DFT results

We ran r²SCAN on half-Heusler yttrium palladium bismuthide (300 K) and found that its lattice thermal conductivity is 6.1 W/(m K), its isotopically pure lattice thermal conductivity is 6.1 W/(m K), its lattice thermal conductivity in 100 nm grains is 3.7 W/(m K), its lattice thermal diffusivity is 3.7 mm²/s, its isochoric heat capacity is 1.62 MJ/(m³ K) and its heat capacity weighted anharmonic linewidth percent of frequency is 0.80.
When the cadmium zinc selenide CdZn3Se4 (Amm2, No. 38) is calculated with r2SCAN+rVV10, the rms displacement at 298 K (Cd, a) is 0.136 Å, the rms displacement at 298 K (Cd, b) is 0.130 Å, the rms displacement at 298 K (Cd, c) is 0.129 Å, the rms displacement at 298 K (Zn, a) is 0.118 Å, the rms displacement at 298 K (Zn, b) is 0.121 Å and the rms displacement at 298 K (Zn, c) is 0.119 Å.